First-principles data

Calculations on ScGaAl<sub>2</sub> (space group P4/mmm, no. 123) (spin-orbit: if heavy) with phonons alone in r2SCAN, at 300 K yield a phonon-limited resistivity at 300 K of 7.67 μΩ cm and a mean free path of electrons at 300 K in r2SCAN, with any correction for spin-orbit coupling of 18.3 nm.
With the Boltzmann equation for a metal (on r2SCAN's electron-phonon coupling, with PBEsol's spin-orbit correction), we obtain for Sc2TaReC4 (space group P63/mmc) (spin-orbit: if heavy) a phonon-limited resistivity at 300 K of 29.41 μΩ cm, a phonon-limited resistivity at 300 K along the best direction in r2SCAN, with any correction for spin-orbit coupling of 20.28 μΩ cm, a ratio of the highest to the lowest resistivity by direction in r2SCAN, with any correction for spin-orbit coupling of 14.56, a mean free path of electrons at 300 K in r2SCAN, with any correction for spin-orbit coupling of 25.4 nm, a Drude lifetime of the electrons at 300 K in r2SCAN, with any correction for spin-orbit coupling of 42.7 fs and a resistivity at 300 K of a square wire 8 nm wide in r2SCAN, with any correction for spin-orbit coupling of 56.0 μΩ cm.
With the Boltzmann equation for a metal (on r2SCAN's electron-phonon coupling, with PBEsol's spin-orbit correction), we obtain for Ir<sub>2</sub>P (space group Fm-3m, no. 225) (spin-orbit: if heavy) a phonon-limited resistivity at 300 K of 5.66 μΩ cm, a phonon-limited resistivity at 300 K along the best direction in r2SCAN, with any correction for spin-orbit coupling of 5.66 μΩ cm, a ratio of the highest to the lowest resistivity by direction in r2SCAN, with any correction for spin-orbit coupling of 1.00, a mean free path of electrons at 300 K in r2SCAN, with any correction for spin-orbit coupling of 17.1 nm, a Drude lifetime of the electrons at 300 K in r2SCAN, with any correction for spin-orbit coupling of 16.1 fs and a resistivity at 300 K of a square wire 8 nm wide in r2SCAN, with any correction for spin-orbit coupling of 16.5 μΩ cm.
Calculations on TiNbMn2Ni4Sb4 (space group I-4) with phonons alone in PBEsol, with the spins held in order, at 300 K yield a phonon-limited resistivity at 300 K of 59.84 μΩ cm and a phonon-limited mean free path of electrons at 300 K of 5.6 nm.
With phonons alone in PBEsol, with the spins held in order, at 300 K, we obtain for MnCoAl<sub>2</sub> (space group I4/mmm, no. 139) a phonon-limited resistivity at 300 K of 34.95 μΩ cm and a phonon-limited mean free path of electrons at 300 K of 5.1 nm.
With the Boltzmann equation for a metal (on r2SCAN's electron-phonon coupling, with PBEsol's spin-orbit correction), we obtain for HfTaZnGa<sub>4</sub>Ge (space group P2, no. 3) (spin-orbit: if heavy) a phonon-limited resistivity at 300 K of 17.66 μΩ cm, a phonon-limited resistivity at 300 K along the best direction in r2SCAN, with any correction for spin-orbit coupling of 15.37 μΩ cm, a ratio of the highest to the lowest resistivity by direction in r2SCAN, with any correction for spin-orbit coupling of 1.35, a mean free path of electrons at 300 K in r2SCAN, with any correction for spin-orbit coupling of 16.0 nm, a Drude lifetime of the electrons at 300 K in r2SCAN, with any correction for spin-orbit coupling of 20.5 fs and a resistivity at 300 K of a square wire 8 nm wide in r2SCAN, with any correction for spin-orbit coupling of 38.3 μΩ cm.
With phonons alone in r2SCAN, at 300 K, we obtain for Co<sub>4</sub>Si<sub>7</sub>P (space group P-43m, no. 215) (spin-orbit: if heavy) a phonon-limited resistivity at 300 K of 10.43 μΩ cm and a mean free path of electrons at 300 K in r2SCAN, with any correction for spin-orbit coupling of 12.9 nm.
With the Boltzmann equation for a metal (on r2SCAN's electron-phonon coupling, with PBEsol's spin-orbit correction), we obtain for HfTiAl<sub>5</sub>Si (space group Pmm2, no. 25) (spin-orbit: if heavy) a phonon-limited resistivity at 300 K of 15.40 μΩ cm, a phonon-limited resistivity at 300 K along the best direction in r2SCAN, with any correction for spin-orbit coupling of 12.83 μΩ cm, a ratio of the highest to the lowest resistivity by direction in r2SCAN, with any correction for spin-orbit coupling of 1.75, a mean free path of electrons at 300 K in r2SCAN, with any correction for spin-orbit coupling of 18.0 nm, a Drude lifetime of the electrons at 300 K in r2SCAN, with any correction for spin-orbit coupling of 30.0 fs and a resistivity at 300 K of a square wire 8 nm wide in r2SCAN, with any correction for spin-orbit coupling of 43.8 μΩ cm.
Calculations on Mo<sub>3</sub>Re<sub>2</sub>C<sub>4</sub> (space group R3m, no. 160) (spin-orbit: if heavy) with the Boltzmann equation for a metal (on r2SCAN's electron-phonon coupling, with PBEsol's spin-orbit correction) yield a phonon-limited resistivity at 300 K of 26.75 μΩ cm, a phonon-limited resistivity at 300 K along the best direction in r2SCAN, with any correction for spin-orbit coupling of 25.60 μΩ cm, a ratio of the highest to the lowest resistivity by direction in r2SCAN, with any correction for spin-orbit coupling of 1.15, a mean free path of electrons at 300 K in r2SCAN, with any correction for spin-orbit coupling of 5.9 nm, a Drude lifetime of the electrons at 300 K in r2SCAN, with any correction for spin-orbit coupling of 10.4 fs and a resistivity at 300 K of a square wire 8 nm wide in r2SCAN, with any correction for spin-orbit coupling of 37.4 μΩ cm.
With the Boltzmann equation for a metal (on r2SCAN's electron-phonon coupling, with PBEsol's spin-orbit correction), we obtain for LiPtTe (space group F-43m) (spin-orbit: if heavy) a phonon-limited resistivity at 300 K of 22.62 μΩ cm, a phonon-limited resistivity at 300 K along the best direction in r2SCAN, with any correction for spin-orbit coupling of 22.62 μΩ cm, a ratio of the highest to the lowest resistivity by direction in r2SCAN, with any correction for spin-orbit coupling of 1.00, a mean free path of electrons at 300 K in r2SCAN, with any correction for spin-orbit coupling of 5.8 nm, a Drude lifetime of the electrons at 300 K in r2SCAN, with any correction for spin-orbit coupling of 7.2 fs and a resistivity at 300 K of a square wire 8 nm wide in r2SCAN, with any correction for spin-orbit coupling of 34.7 μΩ cm.
Calculations on Zr<sub>4</sub>C<sub>3</sub>O (space group Pm-3m, no. 221) (spin-orbit: if heavy) with phonons alone in r2SCAN, at 300 K yield a phonon-limited resistivity at 300 K of 20.36 μΩ cm and a mean free path of electrons at 300 K in r2SCAN, with any correction for spin-orbit coupling of 7.6 nm.
With phonons alone in r2SCAN, at 300 K, we obtain for Nb<sub>3</sub>Be<sub>2</sub>Ga<sub>2</sub>Si<sub>2</sub> (space group Immm, no. 71) (spin-orbit: if heavy) a phonon-limited resistivity at 300 K of 21.49 μΩ cm and a mean free path of electrons at 300 K in r2SCAN, with any correction for spin-orbit coupling of 11.3 nm.
With phonons alone in r2SCAN, at 300 K, we obtain for Ru<sub>4</sub>Si<sub>3</sub> (space group I4/mmm, no. 139) (spin-orbit: if heavy) a phonon-limited resistivity at 300 K of 22.42 μΩ cm and a mean free path of electrons at 300 K in r2SCAN, with any correction for spin-orbit coupling of 7.7 nm.
With the Boltzmann equation for a metal (on r2SCAN's electron-phonon coupling, with PBEsol's spin-orbit correction), we obtain for TaMn (space group Pm-3m, no. 221) (spin-orbit: if heavy) a phonon-limited resistivity at 300 K of 5.02 μΩ cm, a phonon-limited resistivity at 300 K along the best direction in r2SCAN, with any correction for spin-orbit coupling of 5.02 μΩ cm, a ratio of the highest to the lowest resistivity by direction in r2SCAN, with any correction for spin-orbit coupling of 1.00, a mean free path of electrons at 300 K in r2SCAN, with any correction for spin-orbit coupling of 40.6 nm, a Drude lifetime of the electrons at 300 K in r2SCAN, with any correction for spin-orbit coupling of 51.2 fs and a resistivity at 300 K of a square wire 8 nm wide in r2SCAN, with any correction for spin-orbit coupling of 27.5 μΩ cm.
With phonons alone in r2SCAN, at 300 K, we obtain for Zr<sub>2</sub>CH<sub>2</sub> (space group P-3m1, no. 164) (spin-orbit: if heavy) a phonon-limited resistivity at 300 K of 8.04 μΩ cm and a mean free path of electrons at 300 K in r2SCAN, with any correction for spin-orbit coupling of 26.6 nm.
Calculations on Zr<sub>2</sub>TaB<sub>6</sub> (space group P6/mmm, no. 191) (spin-orbit: if heavy) with the Boltzmann equation for a metal (on r2SCAN's electron-phonon coupling, with PBEsol's spin-orbit correction) yield a phonon-limited resistivity at 300 K of 6.72 μΩ cm, a phonon-limited resistivity at 300 K along the best direction in r2SCAN, with any correction for spin-orbit coupling of 6.05 μΩ cm, a ratio of the highest to the lowest resistivity by direction in r2SCAN, with any correction for spin-orbit coupling of 1.43, a mean free path of electrons at 300 K in r2SCAN, with any correction for spin-orbit coupling of 17.2 nm, a Drude lifetime of the electrons at 300 K in r2SCAN, with any correction for spin-orbit coupling of 17.0 fs and a resistivity at 300 K of a square wire 8 nm wide in r2SCAN, with any correction for spin-orbit coupling of 17.1 μΩ cm.
With the Boltzmann equation for a metal (on r2SCAN's electron-phonon coupling, with PBEsol's spin-orbit correction), we obtain for tetragonal WSi2 (space group I4/mmm) (spin-orbit: if heavy) a phonon-limited resistivity at 300 K of 11.38 μΩ cm, a phonon-limited resistivity at 300 K along the best direction in r2SCAN, with any correction for spin-orbit coupling of 8.92 μΩ cm, a ratio of the highest to the lowest resistivity by direction in r2SCAN, with any correction for spin-orbit coupling of 1.48, a mean free path of electrons at 300 K in r2SCAN, with any correction for spin-orbit coupling of 48.3 nm, a Drude lifetime of the electrons at 300 K in r2SCAN, with any correction for spin-orbit coupling of 61.4 fs and a resistivity at 300 K of a square wire 8 nm wide in r2SCAN, with any correction for spin-orbit coupling of 30.2 μΩ cm. In the lab, WSi2 (I4/mmm) shows a resistivity of 12 μΩ cm (MoSi2-type, C11b).
With the Boltzmann equation for a metal (on r2SCAN's electron-phonon coupling, with PBEsol's spin-orbit correction), we obtain for W<sub>3</sub>Si<sub>2</sub> (space group I4/mmm, no. 139) (spin-orbit: if heavy) a phonon-limited resistivity at 300 K of 46.66 μΩ cm, a phonon-limited resistivity at 300 K along the best direction in r2SCAN, with any correction for spin-orbit coupling of 39.67 μΩ cm, a ratio of the highest to the lowest resistivity by direction in r2SCAN, with any correction for spin-orbit coupling of 1.82, a mean free path of electrons at 300 K in r2SCAN, with any correction for spin-orbit coupling of 6.1 nm, a Drude lifetime of the electrons at 300 K in r2SCAN, with any correction for spin-orbit coupling of 12.0 fs and a resistivity at 300 K of a square wire 8 nm wide in r2SCAN, with any correction for spin-orbit coupling of 62.3 μΩ cm.